With transition-state theory on optB88-vdW//r2SCAN+rVV10, we obtain for the reaction O-[C3H9Si]* + Ru(dmpd)2 → O-Ru(dmpd)* + [C3H9Si]dmpd (Ru(dmpd)2 = bis(2,4-dimethylpentadienyl)ruthenium) at a full inhibitor layer of (dimethylamino)trimethylsilane (bound by SiMe3(NMe2) + H* → SiC3H9* + C2H7N; 2.8 per nm²) on a-SiO2 slab with 4.1 surface OH per nm² (1.45 nm² cell, gas at 10 Pa) (remark: not checked against measurements; from a constrained structure, not a true saddle; one patch of a glass that a learned potential made; the slab has a lower form; with estimated vibrations) a lg(k/s⁻¹) for the reaction starting from the adsorbed state, 250 °C of -31.3.